Computed values

r²SCAN run on AgCdLiO2 (No. 12) finished: mean distance from the Ag site to its 8 nearest neighbours = 2.686 Å
r²SCAN run on AgSn (No. 11) finished: mean distance from the Ag site to its 8 nearest neighbours = 2.949 Å